Computed values

gaseous HfCpF, name: (cyclopentadienyl)fluorohafnium by ωB97M-V//ωB97X-D3(BJ) (remark: spin-contaminated; not a one-electron transition, so may not be a spectrum's first strong band) → cation relaxation energy (E$_{relaxed}$ − E$_{neutral}$ geometry) -0.41 eV
TiN in Fm$\bar{3}$m, freestanding (111) thin film (t = 3.06 nm), 25 atomic layers, both faces Ti-terminated, 300 K, current along [10-1], by projection on atomic spheres by r²SCAN (remark: magnetic here, unlike the bulk, perhaps spuriously) → relative surface-state contribution to the ballistic conductance (states with over 75% weight within 5 Å of the surface) 8 %
a-InGaZnO (In:Ga:Zn = 3:2:1), O atom (bonded to 1 In, 1 Ga and 2 Zn at 1.85 to 2.39 Å), defect-free, quenched sample 1 by LAK on r²SCAN geometries (remark: such values missed their lab check; a learned potential made the glass) → ¹⁷O quadrupolar coupling constant C_Q -2.41 MHz
bare W(110) surface, reaction [S]* + Hf(MeCp)2Me(OMe) → Me* + [S]Hf(MeCp)2(OMe)* (Hf(MeCp)2Me(OMe) = methoxo(methyl)bis(methylcyclopentadienyl)hafnium) at a full inhibitor layer of butanethiol (bound by BuSH → C4H9* + S* + ½ H2; 2.7 per nm²), 1.48 nm² cell by r²SCAN+rVV10 (remark: not checked against measurements) → reaction energy before product desorption, relative to the separated reactants 0.58 eV, ΔE, separated reactants → separated products 3.86 eV